Formula & Space group & Theory & Mean atomic volume [Å^3/atom] \\
\hline
InGaBi2 & P-4m2 & r2SCAN & 35.3 \\